Calculated properties

Formula, Symmetry, System, Theory, Result
potassium azide, R-3m, -, PET-OMAD-S (machine-learned potential), minimum optical phonon frequency ω_min at the Γ point (imaginary modes negative) 123.8 cm⁻¹
Mg2Cd4SeTe5, P3m1, -, GAM, minimum optical phonon frequency ω_min at the Γ point (imaginary modes negative) 16.98 cm⁻¹
CaAgSeI, R-3m, same cell size and shape as CaAgTeI, rVV10, minimum optical phonon frequency ω_min at the Γ point (imaginary modes negative) 19.69 cm⁻¹
MnPtCu2, I4/mmm, "[110] axis strained by +4.5%, remaining dimensions unchanged", PET-OMat-S (machine-learned potential), minimum optical phonon frequency ω_min at the Γ point (imaginary modes negative) 124.0 cm⁻¹
chalcopyrite copper aluminium ditelluride, -, "biaxial ε∥ = -0.8%, (001) plane", r²SCAN, minimum optical phonon frequency ω_min at the Γ point (imaginary modes negative) 60.99 cm⁻¹
Zr2TiCu, P4/mmm, "biaxial ε∥ = +2%, (100) plane", HSE06, minimum optical phonon frequency ω_min at the Γ point (imaginary modes negative) 113.4 cm⁻¹
InAlP2, P-4m2, "biaxial ε∥ = +3%, (001) plane", r²SCAN, minimum optical phonon frequency ω_min at the Γ point (imaginary modes negative) 111.8 cm⁻¹; lattice thermal conductivity (κxx + κyy + κzz)/3 at room temperature 35.35 W/(m·K); 300 K lattice thermal conductivity (LTC) transverse to the c axis 40.85 W/(m·K); lattice contribution to the c-axis thermal conductivity at room temperature 24.35 W/(m·K); directionally averaged lattice thermal conductivity at room temperature without isotope scattering 35.44 W/(m·K)
MnCo5Pt2, I4/mmm, -, PBEsol, minimum optical phonon frequency ω_min at the Γ point (imaginary modes negative) 75.56 cm⁻¹